DFT results

LaSeCl (F-43m, #216)
functional: DD-r²SCANH
k (589 nm): 0.000

SnSe2 (P63/mmc)
functional: HLE17
remark: doubtful
k (589 nm): 1.362

HgSnSe2 (Pmmn, #59)
functional: r²SCAN+rVV10
remark: doubtful
k (589 nm): 1.704